{"formula": "orthorhombic TaV2Mn", "sg": "Immm, orthorhombic", "xc": "DFT (r2SCAN)", "remark": "without LO-TO splitting", "ω_max(Γ) [cm^-1]": 298}
{"formula": "tetragonal K2SeCl4", "sg": "I4/mmm, tetragonal", "xc": "SevenNet-l3i5 (machine-learned potential)", "volume per atom [Å³/atom]": 32}
{"formula": "tetragonal Sr4SnP", "sg": "P4/mmm, tetragonal", "xc": "DFT (r2SCAN)", "formation energy per atom [eV per atom]": -0.9}
{"formula": "orthorhombic YPt2Zn3", "sg": "Cmmm, orthorhombic", "xc": "DFT (PBEsol)", "density of states N(E) averaged over approximately EF ± 0.4 eV [states/eV per atom]": 0.458, "highest Γ-point phonon frequency of the simulation cell [cm^-1]": 263.9}
{"formula": "cubic La6LuScO2", "sg": "Fm-3m, cubic", "case": "-0.5% biaxial strain parallel to (001)", "xc": "hybrid DFT (HSE06)", "computed band-gap energy [eV]": 0.0}
{"formula": "tetragonal ZnHg4Se5", "sg": "I-4, tetragonal", "xc": "DFT (PBEsol)", "volume per atom [Å³/atom]": 27}
{"formula": "tetragonal LaLuV2O8", "sg": "I-4m2, tetragonal", "case": "+0.5% biaxial strain parallel to (001)", "xc": "DFT (r2SCAN)", "lowest q = 0 optical phonon frequency ν_opt (minus sign if imaginary) [cm^-1]": 84.74, "one-third of the trace of the high-frequency dielectric tensor": 4.015, "mean long-wavelength refractive index": 2.004, "refractive index difference ne − no": 0.194}
{"formula": "RbKLi2Se2", "sg": "P4mm", "xc": "GAM", "single-crystal elastic constant C33 [GPa]": 29.07, "single-crystal elastic constant C44 [GPa]": 11.28, "Voigt-Reuss-Hill Poisson ratio ν_VRH": 0.244, "speed of sound (longitudinal, polycrystalline) [km/s]": 3.530, "transverse wave speed cT in a polycrystalline solid [km/s]": 2.054, "Debye temperature from elastic wave velocities [K]": 225.3}
{"formula": "TiNi5P", "sg": "P4/mmm", "xc": "PET-OMat-S (machine-learned potential)", "bulk elastic modulus [GPa]": 186}
{"formula": "Y2Zn6Ga", "sg": "P-3m1", "xc": "PET-MAD-S 1.6 (machine-learned potential)", "single-crystal elastic constant C44 [GPa]": 40.89, "Voigt-Reuss-Hill Poisson ratio ν_VRH": 0.342, "speed of sound (longitudinal, polycrystalline) [km/s]": 4.007, "transverse wave speed cT in a polycrystalline solid [km/s]": 1.962, "Debye temperature from elastic wave velocities [K]": 251.6}
{"formula": "orthorhombic Ca2SbPtN2", "sg": "Pmmm, orthorhombic", "xc": "mBEEF", "computed band-gap energy [eV]": 0.0}
{"formula": "trigonal Ca2Au2PSb", "sg": "P3m1, trigonal", "case": "pressure: 3 GPa", "xc": "DFT (PBEsol)", "remark": "without LO-TO splitting", "ω_max(Γ) [cm^-1]": 233}